First-principles data

Q: What does HSE06 give for ordered CuAl0.5Ga0.5O2 (P-3m1, no. 164)?
A: The calculated lowest direct bandgap is 3.979 eV.

Q: What does HSE06@PBE give for AlGa2LuS6 (R3, no. 146)?
A: The calculated lowest direct bandgap is 2.017 eV.